First-principles data

When ScSbS3 (C2/m) is calculated with r²SCAN, the mean electron effective mass is 0.71 m_e.
We ran PET-OMAD-S (machine-learned potential) on Cd3HgSeTe3 (Cm) and found that its shear modulus (Hill average) is 13.25 GPa, its Young's modulus (Hill average) is 35.99 GPa, its Poisson's ratio (Hill average) is 0.358, its longitudinal speed of sound in a polycrystal is 3.076 km/s, its transverse speed of sound in a polycrystal is 1.447 km/s and its elastic Debye temperature is 151.5 K.
When Vac<sub>O</sub><sup>0</sup> (next to 1 Ge and 2 Sn) in Sn<sub>2</sub>HfGeO<sub>8</sub> (No. 115) (24-atom simulation cell) is calculated with DD-r2SCANH, the calculated widest gap near the Fermi level is 3.066 eV and the calculated gap between filled and empty levels is 3.066 eV.
When Sc<sub>Yb</sub> in antiperovskite PbYb<sub>3</sub>O (4.17% Sc doping) is calculated with OFR2 (remark: doubtful), the density of states within about 0.4 eV of the Fermi level is 0.132 states/eV per atom.
We ran GGA-PBEsol on AgInSeSO8 (Cm) and found that its elastic Debye temperature is 260.8 K.
When Vac<sub>Si</sub><sup>0</sup> (site 3 of 4) in ordered Si<sub>0.5</sub>Ge<sub>0.125</sub>Sn<sub>0.375</sub> (No. 156) (32-atom cell, μ<sub>i</sub> = μ<sub>i</sub>(pure element)) is calculated with revTPSS (remark: doubtful: it includes the strain energy of another functional's geometry), the formation energy is 1.5 eV.
When VAgF<sub>6</sub> (No. 148) is calculated with HSE, the calculated widest gap near the Fermi level is 2.197 eV and the calculated gap between filled and empty levels is 2.197 eV.
We ran optB88-vdW on the (001) surface of TaNO (C2/m) (6.4 Å film) (remark: doubtful: it includes the strain energy of another functional's geometry) and found that its surface energy is 1.3 J/m2.